GaV5Ge2 [C2/c, no. 15] / GGA-PBEsol / electronic DOS in a window of about ±0.4 eV centered on the Fermi energy: 0.831 states/eV per atom
PtMg2SrGe [I4mm, no. 107], neutral Pt self-interstitial, simulation box of 25 atoms / r²SCAN / electronic DOS in a window of about ±0.4 eV centered on the Fermi energy: 0.415 states/eV per atom
GaV2C MAX phase, Zr replacing Ga, 1/8 substitution / GGA-PBEsol / electronic DOS in a window of about ±0.4 eV centered on the Fermi energy: 0.589 states/eV per atom
CuHf2Si4 [Cmcm, no. 63] / GGA-PBEsol / electronic DOS in a window of about ±0.4 eV centered on the Fermi energy: 0.258 states/eV per atom
ScAl2B6 [P6/mmm], neutral Al-on-B antisite, 54-atom cell / GGA-PBEsol / electronic DOS in a window of about ±0.4 eV centered on the Fermi energy: 0.167 states/eV per atom
Sn3Cu8 [C2/m, no. 12] / r²SCAN+rVV10 / electronic DOS in a window of about ±0.4 eV centered on the Fermi energy: 0.283 states/eV per atom
WAs2 [C2/m, no. 12], Te replacing W, 1/12 substitution / r²SCAN-L / electronic DOS in a window of about ±0.4 eV centered on the Fermi energy: 0.399 states/eV per atom
Pt5NiGeSi2 [Cm], neutral Pt vacancy (11-fold site), 27-atom cell / optB86b-vdW / electronic DOS in a window of about ±0.4 eV centered on the Fermi energy: 0.271 states/eV per atom
ordered Hf0.5Zr0.5Ta0.75Nb0.25Sn [C2, no. 5] / r²SCAN / electronic DOS in a window of about ±0.4 eV centered on the Fermi energy: 0.510 states/eV per atom
AlPd2Y [P6_3/mmc, no. 194], Ni replacing Al, 1/8 substitution / SOGGA / electronic DOS in a window of about ±0.4 eV centered on the Fermi energy: 0.548 states/eV per atom
IrCs2Cl4I2 [I4/mmm, no. 139] / DFT-LDA / electronic DOS in a window of about ±0.4 eV centered on the Fermi energy: 0.886 states/eV per atom / near-EF spin polarization: -10.43 % / largest on-site spin moment: 0.332 μB
Y6Se2S3 [C2/m, no. 12], La replacing Y (next to 6 S), 1/18 substitution / r²SCAN / electronic DOS in a window of about ±0.4 eV centered on the Fermi energy: 0.582 states/eV per atom